First-principles data

PdCuAg (I4mm) / r2SCAN (remark: metallic, and in good metals electrons carry most of the heat) / B/G ratio 3.63 / longitudinal sound velocity 4.31 km s⁻¹ / shear-wave speed cs 1.93 km s⁻¹ / average sound velocity 2.18 km s⁻¹ / Debye temperature TD 266 K / minimum lattice contribution to the thermal conductivity 0.76 W/(m K)
FeBa₃SbO₇ (No. 107) / r²SCAN+U / B/G ratio 1.80 / longitudinal sound velocity 5.25 km s⁻¹ / shear-wave speed cs 2.96 km s⁻¹ / average sound velocity 3.30 km s⁻¹ / Debye temperature TD 397 K / minimum lattice contribution to the thermal conductivity 1.0 W/(m K)
Ir₃RhLa₂Si₄ (No. 115) / r2SCAN (remark: metallic, and in good metals electrons carry most of the heat) / B/G ratio 2.57 / longitudinal sound velocity 5.06 km s⁻¹ / shear-wave speed cs 2.56 km s⁻¹ / average sound velocity 2.87 km s⁻¹ / Debye temperature TD 329 K / minimum lattice contribution to the thermal conductivity 0.84 W/(m K)
Mg4Au3Bi (R-3m) / r2SCAN (remark: metallic, and in good metals electrons carry most of the heat) / B/G ratio 3.27 / longitudinal sound velocity 3.12 km s⁻¹ / shear-wave speed cs 1.46 km s⁻¹ / average sound velocity 1.64 km s⁻¹ / Debye temperature TD 179 K / minimum lattice contribution to the thermal conductivity 0.45 W/(m K)
CoLaGeN (No. 129) / r2SCAN (remark: metallic, and in good metals electrons carry most of the heat) / B/G ratio 1.99 / longitudinal sound velocity 5.70 km s⁻¹ / shear-wave speed cs 3.12 km s⁻¹ / average sound velocity 3.48 km s⁻¹ / Debye temperature TD 413 K / minimum lattice contribution to the thermal conductivity 1.1 W/(m K)
Sr3Ca4Au4 (Immm) / r2SCAN (remark: metallic, and in good metals electrons carry most of the heat) / B/G ratio 2.87 / longitudinal sound velocity 2.96 km s⁻¹ / shear-wave speed cs 1.44 km s⁻¹ / average sound velocity 1.62 km s⁻¹ / Debye temperature TD 154 K / minimum lattice contribution to the thermal conductivity 0.33 W/(m K)
ZnPd₆Sb₂ (No. 189) / r2SCAN (remark: metallic, and in good metals electrons carry most of the heat) / B/G ratio 4.71 / longitudinal sound velocity 4.07 km s⁻¹ / shear-wave speed cs 1.66 km s⁻¹ / average sound velocity 1.87 km s⁻¹ / Debye temperature TD 219 K / minimum lattice contribution to the thermal conductivity 0.64 W/(m K)
NiMn₅ (No. 38) / r2SCAN (remark: metallic, and in good metals electrons carry most of the heat) / B/G ratio 1.65 / longitudinal sound velocity 5.01 km s⁻¹ / shear-wave speed cs 2.90 km s⁻¹ / average sound velocity 3.22 km s⁻¹ / Debye temperature TD 403 K / minimum lattice contribution to the thermal conductivity 1.1 W/(m K)
Sc₂SrF₈ (No. 12) / r2SCAN / B/G ratio 3.51 / longitudinal sound velocity 5.97 km s⁻¹ / shear-wave speed cs 2.71 km s⁻¹ / average sound velocity 3.06 km s⁻¹ / Debye temperature TD 403 K / minimum lattice contribution to the thermal conductivity 1.2 W/(m K)
PtNiBi₂O₆ (No. 146) / r²SCAN+U / B/G ratio 2.52 / longitudinal sound velocity 4.37 km s⁻¹ / shear-wave speed cs 2.22 km s⁻¹ / average sound velocity 2.49 km s⁻¹ / Debye temperature TD 319 K / minimum lattice contribution to the thermal conductivity 0.91 W/(m K)
InRhBa (No. 14) / r2SCAN (remark: metallic, and in good metals electrons carry most of the heat) / B/G ratio 2.59 / longitudinal sound velocity 2.70 km s⁻¹ / shear-wave speed cs 1.37 km s⁻¹ / average sound velocity 1.53 km s⁻¹ / Debye temperature TD 148 K / minimum lattice contribution to the thermal conductivity 0.32 W/(m K)
Ga₂YLa₂ (No. 127) / r2SCAN (remark: metallic, and in good metals electrons carry most of the heat) / B/G ratio 1.82 / longitudinal sound velocity 3.97 km s⁻¹ / shear-wave speed cs 2.24 km s⁻¹ / average sound velocity 2.49 km s⁻¹ / Debye temperature TD 242 K / minimum lattice contribution to the thermal conductivity 0.50 W/(m K)
WTi₂Ge₆ (No. 21) / r2SCAN (remark: metallic, and in good metals electrons carry most of the heat) / B/G ratio 1.28 / longitudinal sound velocity 5.90 km s⁻¹ / shear-wave speed cs 3.65 km s⁻¹ / average sound velocity 4.02 km s⁻¹ / Debye temperature TD 481 K / minimum lattice contribution to the thermal conductivity 1.2 W/(m K)
CuAg₂PS₄ (No. 82) / r2SCAN / B/G ratio 4.87 / longitudinal sound velocity 4.32 km s⁻¹ / shear-wave speed cs 1.73 km s⁻¹ / average sound velocity 1.96 km s⁻¹ / Debye temperature TD 216 K / minimum lattice contribution to the thermal conductivity 0.59 W/(m K)
Pd₂FeO₆ (No. 162) / r²SCAN+rVV10 / B/G ratio 1.75 / longitudinal sound velocity 4.71 km s⁻¹ / shear-wave speed cs 2.69 km s⁻¹ / average sound velocity 2.99 km s⁻¹ / Debye temperature TD 399 K / minimum lattice contribution to the thermal conductivity 1.1 W/(m K)
Ho₂SiO₅ (No. 14) / r2SCAN / B/G ratio 2.40 / longitudinal sound velocity 5.69 km s⁻¹ / shear-wave speed cs 2.95 km s⁻¹ / average sound velocity 3.30 km s⁻¹ / Debye temperature TD 426 K / minimum lattice contribution to the thermal conductivity 1.2 W/(m K)
LaSi₅ (No. 12) / r2SCAN (remark: metallic, and in good metals electrons carry most of the heat) / B/G ratio 1.69 / longitudinal sound velocity 5.42 km s⁻¹ / shear-wave speed cs 3.12 km s⁻¹ / average sound velocity 3.46 km s⁻¹ / Debye temperature TD 374 K / minimum lattice contribution to the thermal conductivity 0.85 W/(m K)
MoO₅S (No. 2) / r²SCAN+U / B/G ratio 1.37 / longitudinal sound velocity 5.76 km s⁻¹ / shear-wave speed cs 3.50 km s⁻¹ / average sound velocity 3.87 km s⁻¹ / Debye temperature TD 496 K / minimum lattice contribution to the thermal conductivity 1.3 W/(m K)
Zn₃Pt₄MgSr₂ (No. 115) / r2SCAN (remark: metallic, and in good metals electrons carry most of the heat) / B/G ratio 2.99 / longitudinal sound velocity 3.70 km s⁻¹ / shear-wave speed cs 1.78 km s⁻¹ / average sound velocity 2.00 km s⁻¹ / Debye temperature TD 220 K / minimum lattice contribution to the thermal conductivity 0.55 W/(m K)
Zr3PdPt2In2Al (Amm2) / r2SCAN (remark: metallic, and in good metals electrons carry most of the heat) / B/G ratio 2.18 / longitudinal sound velocity 4.85 km s⁻¹ / shear-wave speed cs 2.59 km s⁻¹ / average sound velocity 2.89 km s⁻¹ / Debye temperature TD 323 K / minimum lattice contribution to the thermal conductivity 0.79 W/(m K)
PtNi₃ (No. 123) / r2SCAN (remark: metallic, and in good metals electrons carry most of the heat) / B/G ratio 2.43 / longitudinal sound velocity 5.17 km s⁻¹ / shear-wave speed cs 2.67 km s⁻¹ / average sound velocity 2.98 km s⁻¹ / Debye temperature TD 389 K / minimum lattice contribution to the thermal conductivity 1.1 W/(m K)
Y3Co2Pt (P4/mmm) / r2SCAN (remark: metallic, and in good metals electrons carry most of the heat) / B/G ratio 1.79 / longitudinal sound velocity 4.42 km s⁻¹ / shear-wave speed cs 2.51 km s⁻¹ / average sound velocity 2.79 km s⁻¹ / Debye temperature TD 305 K / minimum lattice contribution to the thermal conductivity 0.71 W/(m K)
CrWB₂ (No. 38) / r2SCAN (remark: metallic, and in good metals electrons carry most of the heat) / B/G ratio 1.41 / longitudinal sound velocity 7.13 km s⁻¹ / shear-wave speed cs 4.30 km s⁻¹ / average sound velocity 4.76 km s⁻¹ / Debye temperature TD 668 K / minimum lattice contribution to the thermal conductivity 1.9 W/(m K)
La6ScIn (P4/mmm) / r2SCAN (remark: metallic, and in good metals electrons carry most of the heat) / B/G ratio 1.67 / longitudinal sound velocity 3.04 km s⁻¹ / shear-wave speed cs 1.75 km s⁻¹ / average sound velocity 1.95 km s⁻¹ / Debye temperature TD 179 K / minimum lattice contribution to the thermal conductivity 0.35 W/(m K)
C19H25NO8 (P1) / r²SCAN+rVV10 / B/G ratio 2.06 / longitudinal sound velocity 3.75 km s⁻¹ / shear-wave speed cs 2.03 km s⁻¹ / average sound velocity 2.27 km s⁻¹ / Debye temperature TD 326 K / minimum lattice contribution to the thermal conductivity 1.0 W/(m K)
ZnPdCaGe₂ (No. 119) / r2SCAN (remark: metallic, and in good metals electrons carry most of the heat) / B/G ratio 2.27 / longitudinal sound velocity 4.63 km s⁻¹ / shear-wave speed cs 2.44 km s⁻¹ / average sound velocity 2.73 km s⁻¹ / Debye temperature TD 306 K / minimum lattice contribution to the thermal conductivity 0.75 W/(m K)
In₁₂ZnCa₃ (No. 123) / r2SCAN (remark: metallic, and in good metals electrons carry most of the heat) / B/G ratio 2.69 / longitudinal sound velocity 3.13 km s⁻¹ / shear-wave speed cs 1.56 km s⁻¹ / average sound velocity 1.75 km s⁻¹ / Debye temperature TD 178 K / minimum lattice contribution to the thermal conductivity 0.40 W/(m K)
Ag₂CaBaP₂ (No. 164) / r2SCAN / B/G ratio 1.65 / longitudinal sound velocity 4.54 km s⁻¹ / shear-wave speed cs 2.63 km s⁻¹ / average sound velocity 2.92 km s⁻¹ / Debye temperature TD 304 K / minimum lattice contribution to the thermal conductivity 0.67 W/(m K)
Rh₂Cu₂Ca₅O₁₂ (No. 1) / r2SCAN / B/G ratio 2.48 / longitudinal sound velocity 5.76 km s⁻¹ / shear-wave speed cs 2.95 km s⁻¹ / average sound velocity 3.30 km s⁻¹ / Debye temperature TD 422 K / minimum lattice contribution to the thermal conductivity 1.2 W/(m K)
Pd9ZnBi2 (P4/mmm) / r2SCAN (remark: metallic, and in good metals electrons carry most of the heat) / B/G ratio 3.27 / longitudinal sound velocity 4.17 km s⁻¹ / shear-wave speed cs 1.94 km s⁻¹ / average sound velocity 2.19 km s⁻¹ / Debye temperature TD 257 K / minimum lattice contribution to the thermal conductivity 0.70 W/(m K)
InAuSr₂ (No. 123) / r2SCAN (remark: metallic, and in good metals electrons carry most of the heat) / B/G ratio 1.94 / longitudinal sound velocity 3.04 km s⁻¹ / shear-wave speed cs 1.68 km s⁻¹ / average sound velocity 1.87 km s⁻¹ / Debye temperature TD 178 K / minimum lattice contribution to the thermal conductivity 0.36 W/(m K)
NiU2O6 (P321) / r²SCAN+U / B/G ratio 2.52 / longitudinal sound velocity 5.12 km s⁻¹ / shear-wave speed cs 2.61 km s⁻¹ / average sound velocity 2.92 km s⁻¹ / Debye temperature TD 368 K / minimum lattice contribution to the thermal conductivity 1.0 W/(m K)